First-principles data

Task: estimate the DFT (PBEsol) result for HfNb₂Au₉ (P3̄m1) (remark: doubtful: a missing or small moment may come from starting with too little spin, or none; without LO-TO splitting).
Answer: top zone-centre optical mode 151 cm-1

Task: estimate the DFT (PBEsol) result for IrPt₂Ag (Pmmm) (remark: without LO-TO splitting).
Answer: top zone-centre optical mode 195 cm-1